We ran r2SCAN-D4//ωB97X-D3(BJ) on the gas-phase ion-pair formation e⁻ + Bi(OMe)3 → Bi(OMe)2⁻ + OCH3⁺ (rearranged) + e⁻ (remark: not checked against measurements) and found that its thermochemical threshold Eth(0 K) is 8.63 eV. We ran HSE06 ΔSCF on an O atom (bonded to 1 Hf at 2.02 Å and 2 In at 2.08 to 2.19 Å; 0.3 Å into the amorphous HfO2 from the interface) in a stack of HfO2 film on the In-terminated InP(001) substrate (remark: atoms' shifts narrowly missed their lab check; one small model of the interface) and found that its oxygen 1s binding energy minus its average over the interior of the amorphous HfO2 layer is 0.04 eV. We ran r2SCAN+rVV10 on the reaction [C6H5N]H* + RuO4 → [C6H5N]ORuO2(OH)* at a full inhibitor layer of aniline (bound by aniline → C6H6N* + ½ H2; 5.4 per nm²), less one molecule per cell, on bare Cu(111) slab (1.48 nm² supercell) and found that its transition-state Bader charge of the reacting C atom is 0.03 e and its transition-state Bader charge of the reacting H atom is 0.26 e. We ran LDA on rescaled PBEsol geometries on the (5 -1 1) surface of TiN (Fm-3m) (unreconstructed, vicinal to (100), lowest-energy edge termination in PBEsol at midway chemical potentials, whose least coordinated atom is N with 3 neighbours, with 0.5 more N atoms per period than the crystal and its terraces would have) (remark: not checked against measurements) and found that its γ_surf (chemical potentials midway between the pure elements' limits) is 2.48 J m⁻². We ran r2SCAN on r2SCAN+rVV10 geometries on a surface O atom (bonded to H and Si, and to Hf of the adsorbate; 0.3 Å below the adsorbate-free surface's top heavy atom) beside intact adsorbed HfCl4 on dried non-crystalline SiO2 with strained, surface-exposed Si and free OH at an areal density of 1.4 nm⁻² (coverage = 0.69/nm2) (remark: one small patch, and a learned potential made the glass; the surface is metastable, as it has a lower form; at best metastable, as a reacted form is lower) and found that its Q_Bader of O (ground state) is -1.48 e and its net Bader charge of the core-ionized oxygen atom, core-hole charge included is -0.95 e. We ran rev-vdW-DF2//r2SCAN+rVV10 on NF3 on monoclinic HfO2(001) after fluorination to 7.6 bridging F per square nanometre (coverage 0.95 per nm², reacted: split into NO (with O from the surface, unbound) and 3 × F (on Hf), 3 F-N bonds opened) (remark: not checked against measurements; one of several forms of this termination; the surface is metastable, as it has a lower form; other products may be lower) and found that its reactive adsorption energy E_ads vs. gas-phase adsorbate (more negative = stronger binding) is -4.59 eV. When the reaction Br(g) → Br(surface) on Br adsorbed on clean Si(100)-p(2×2) with tilted dimers, 1.7 atoms/nm² (1.18 nm² surface cell) is calculated with r2SCAN+rVV10 (remark: this method missed its lab check on metals), the average reaction energy from zero to this coverage is -3.64 eV. We ran ωB97M-V//PBE0-D3(BJ) on the gas-phase reaction SnCl3 → SnCl2 + Cl and found that its BDE at 298 K is 183.2 kJ mol⁻¹, its Gibbs energy change on reaction at 298 K and 1 bar is 147 kJ mol⁻¹, its Gibbs energy change on reaction at 500 K and 1 bar is 121 kJ mol⁻¹ and its Gibbs energy change on reaction at 700 K and 1 bar is 95 kJ mol⁻¹.